MACE-MPA-0 (machine-learned potential) predicts that Pt₂Ag₅Au₅ [#47] (+2% uniaxial strain parallel to [010]) has a strain energy of 1.298 meV atom⁻¹ and a uniaxial stress (tension positive) of 1.226 GPa.
DFT-PBEsol gives Ba2SnTiO6 [Fm-3m] (-4.5% uniaxial strain along [110]) a strain energy of 24.31 meV atom⁻¹ and a uniaxial stress (tension positive) of -13.08 GPa.
MACE-MPA-0 (machine-learned potential) gives TaWMoN₃ [#146] (+0.75% uniaxial strain parallel to [0001]) a strain energy of 1.200 meV atom⁻¹ and a uniaxial stress (tension positive) of 4.965 GPa.
SevenNet-l3i5 (machine-learned potential) predicts that TiNbMoCu [#47] (+1% biaxial strain parallel to (001)) has a strain energy of 1.120 meV atom⁻¹ and a mean in-plane normal stress in the tension-positive convention of 1.109 GPa.
DFT-PBEsol predicts that In₅GaP₄Sb₂ [#8] (-0.8% biaxial strain parallel to (001)) has a strain energy of 1.096 meV atom⁻¹ and a mean in-plane normal stress in the tension-positive convention of -0.792 GPa.
PET-OMAD-S (machine-learned potential) predicts that Ca₂MgNi₄Al₃ [#115] (+0.8% uniaxial strain parallel to [001]) has a strain energy of 0.136 meV atom⁻¹ and a uniaxial stress (tension positive) of 0.321 GPa.
PET-OMat-S (machine-learned potential) predicts that Ta3NbFe4Co4Ga4 [P-43m] (+3% biaxial strain in the (111) plane, other dimensions held) has a strain energy of 31.85 meV atom⁻¹ and a mean in-plane normal stress in the tension-positive convention of 12.24 GPa.
CHGNet 0.3.0 (machine-learned potential) gives double perovskite strontium copper tungstate (+0.75% biaxial strain parallel to (100)) a strain energy of 0.701 meV atom⁻¹ and a mean in-plane normal stress in the tension-positive convention of 1.153 GPa.